Computed values

| Formula | Symmetry | System | Method | Remark | Result |
|---|---|---|---|---|---|
| orthorhombic CaRhSn2 | Cmcm, No. 63 | - | PBEsol + SOC | - | electrical resistivity at 300 K 20.0 uOhm cm |
| rhombohedral Mg2NiWO6 | R3, No. 146 | at 600 K | r2SCAN+U | - | lattice thermal conductivity κ_L 3.5 W m-1 K-1; lattice thermal conductivity κ_pure of isotopically pure material 3.5 W m-1 K-1; lattice contribution to the thermal conductivity with 100 nm grains 2.6 W m-1 K-1; lattice thermal diffusivity 0.95 mm²/s; ρc_v 3.65 MJ/(m³ K); anharmonic phonon line width in % of frequency (heat-capacity-weighted average) 4.4 |
| TiMo2AlC2 MAX phase | - | - | DFT-r2SCAN | - | T_c assuming an effective Coulomb repulsion μ* of 0.10 5.2 K; T_c assuming an effective Coulomb repulsion μ* of 0.16 2.1 K |
| chalcopyrite BeGeAs2 | - | - | DFT-r2SCAN | - | largest thickness-shear coupling k² 0.3 %; highest transverse thin-film piezoelectric coefficient e_31,f 0.15 C/m2; energy-harvesting figure of merit FOM_max 0.2 GPa |
| rhombohedral Ni2AuSn4 | R-3m, No. 166 | - | DFT-r2SCAN | - | dimensionless electron–phonon coupling (EPC) strength λ 0.28; Σλ_ν/λ for the three lowest phonon branches (ν = 1–3) 23 %; superconducting transition temperature 0.00 K; anisotropic T_c 0.00 K; phonon-enhanced Sommerfeld coefficient 7.6 mJ/(K² mol of formula units); electronic density of states N(E_F) for both spin directions 0.36 per eV per atom |
| orthorhombic CsMn2V2O7Cl | Pma2, No. 28 | - | r2SCAN+U | - | lattice vibrational free energy at 50 K 61 meV per atom; lattice vibrational free energy at 100 K 57 meV per atom; lattice vibrational free energy at 200 K 43 meV per atom; lattice vibrational free energy at 298 K 20 meV per atom; lattice vibrational free energy at 600 K -88 meV per atom; lattice vibrational free energy at 1000 K -285 meV per atom |
| rhombohedral Ba3Mo2O6N2 | R-3m, No. 166 | - | DFT-r2SCAN | has imaginary modes; without LO-TO splitting | maximum zone-center phonon frequency (no LO-TO splitting) 1010 cm^-1 |
| α-Co2P2O7 | P2_1/c, No. 14 | at 600 K | r2SCAN+U | - | κ_lat (a axis) 2.4 W m-1 K-1; b-direction phonon thermal conductivity k_ph 2.1 W m-1 K-1; κ_L along c 2.3 W m-1 K-1 |